{"compound": "In2Ga4AlP7", "space_group": "Imm2", "method": "GGA-PBEsol", "formation enthalpy [eV/atom]": -0.35}